Simulation summary

Crystal  Space group  Functional  Shear modulus [GPa]  Elastic modulus [GPa]
ordered W0.5Mo0.5Si2  P4/mmm  DFT-r2SCAN  203  469
Sc3AlSi2  Immm  DFT-r2SCAN  68  166
CaCuPd2  I4/mmm  DFT-r2SCAN  31  85
Pb2TeS  R-3m  r2SCAN+rVV10  29  74
Eu3Ge5  P-62m  DFT-r2SCAN  39  91
Co3Fe8O16Zn  P-4m2  DFT-r2SCAN  69  184
BiGaS3  P21/c  r2SCAN+rVV10  10  28
Sr2HfS4  Pbam  r2SCAN+rVV10  33  84
YPdGa2  Cmcm  DFT-r2SCAN  56  143
CsSc3Te4  P-3m1  DFT-r2SCAN  23  59
Ta3Os2  I4/mmm  DFT-r2SCAN  94  254
BaGeSi3O9  Ama2  DFT-r2SCAN  73  187
CrLi8Mg7O16Rb8  P1  DFT-r2SCAN  21  55
Pd3S  Cmcm  r2SCAN+rVV10  44  120
ErO9V3  C2/c  r2SCAN+U  18  46
In2Te4V  P-3m1  r2SCAN+rVV10  15  39
MoPdTi2  P4/mmm  r2SCAN+rVV10  52  141
Bi2SbTe  R-3m  r2SCAN+rVV10  11  32
GaLi2Pd  F-43m  DFT-r2SCAN  31  82
SbTeTh  P4/nmm  DFT-r2SCAN  35  90
LiGd2RuO6  P21/c  DFT-r2SCAN  67  173
IrNi3Si4  P21/m  DFT-r2SCAN  96  246
In2SnTe  P-4m2  DFT-r2SCAN  18  46
Ca16CuO32Si7  P1  DFT-r2SCAN  54  138